DFT results

Compound  Symmetry  Method  Mass per unit volume [g/cm^3]
trigonal CaFe2O6  P-31m  r²SCAN+U  4.00